{"compound": "gas-phase dissociation Ni(CO)3(py) → Ni(CO)2(py) + CO", "system": "py: pyridine", "method": "r2SCAN-D4//ωB97X-D3(BJ)", "remark": "not checked against measurements", "energy required to break the bond at T = 0 K [eV]": 1.35}